[PBEsol] HfW3Mo2N6 [P-3m1], at 8 GPa: volumetric strain = -2.051 %
[PBE] SnSi4C5 [P3m1], at 6 GPa: volumetric strain = -2.963 %
[PBEsol] RhCuAl₄ [P4/mmm], at 6 GPa: volumetric strain = -4.812 %
[PBEsol] In₃NAsSb [P3m1], at 1 GPa: volumetric strain = -1.683 %
[PBE] PbSnPBi [R3m], at 3 GPa: volumetric strain = -10.60 %
[PBE] Zn₄Sn₂SiGeO₁₂ [R3], at 5 GPa: volumetric strain = -2.508 %
[PBE] Fe6GaSn [P-6m2], at 2.5 GPa: volumetric strain = -1.579 %
[PBE] CaGa₂P₂ [P6₃/mmc], at 2 GPa: volumetric strain = -2.922 %
[PBEsol] HfMoN₂ [P-6m2], at 9 GPa: volumetric strain = -2.677 %
[PBEsol] GaAl₆N₇ [R3m], at 10 GPa: volumetric strain = -4.459 %
[PBEsol] CuCd₄As₃ [P-6m2], at 3 GPa: volumetric strain = -5.416 %
[PBE] CrMnSe2 [P-3m1], at 5 GPa (remark: not the ground state): volumetric strain = -6.590 %
[PBE] Rb₄CuPBr₃ [P-6m2], at 1 GPa: volumetric strain = -7.025 %
[PBE] Ag2Cu3NiSn2 [R3m], at 1.5 GPa: volumetric strain = -1.472 %
[PBE+D3(BJ)] SbTaP₂I₂ [P-6m2], at 1.5 GPa: volumetric strain = -3.714 %
[r2SCAN] NiCu₇In₄ [P-3m1], at 4 GPa: volumetric strain = -3.026 %
[PBEsol] NiAs-type PtBi [P63/mmc], at 1.5 GPa: volumetric strain = -1.177 %
[r2SCAN] Zr8Mo4CN3 [P-3m1], at 16 GPa: volumetric strain = -7.949 %
[PBE] Ca₂F₃Cl [R3m], at 6 GPa: volumetric strain = -9.521 %
[r2SCAN] CO₂ [P6₂22], at 3 GPa: volumetric strain = -1.118 %
[PBE+D3(BJ)] VMoSe₃S [P3m1], at 3 GPa: volumetric strain = -5.127 %
[r2SCAN] InAl4Sb5 [R3m], at 1 GPa: volumetric strain = -1.787 %
[PBEsol] LaAgO₂ [R-3m], at 10 GPa: volumetric strain = -7.921 %
[PBE] ordered Sn₀.₅Ge₀.₂₅Si₀.₂₅ [P3m1], at 1.5 GPa: volumetric strain = -2.815 %